Computed values

Langmuir–Hinshelwood step cyclo[C(CH(CH₃)₂)CHCHC(CH₃)(O)CHCH](a) + O(a) → cyclo[C(CH(CH₃)₂)CHCC(CH₃)(O)CHCH](a) + OH(a) over Ru(101̄5) / harmonic transition-state theory on r²SCAN+rVV10//rev-vdW-DF2 (remark: the same calculation in rev-vdW-DF2 missed its lab check on barriers; a much lower path may exist) / log10 k_fwd (s⁻¹ per site, unit coverages) at 200 °C -4.8 / log10 k_fwd (s⁻¹ per site, unit coverages) at 300 °C -1.8 / log10 k_fwd (s⁻¹ per site, unit coverages) at 400 °C 0.4 / log10 of the backward rate constant in site⁻¹ s⁻¹ at 300 °C and unit coverages -0.3